formula  case  functional  remark  standard Gibbs energy change at 25 °C [kJ/mol]
aqueous conversion of [LaF4(H2O)3]⁻ (distorted pentagonal bipyramidal, singlet) to [LaF4(H2O)]⁻ (trigonal bipyramidal, singlet)  equation balanced using liquid H2O  ωB97M-V/SMD//B3LYP-D4 with no outer waters  not checked against measurements  -12.9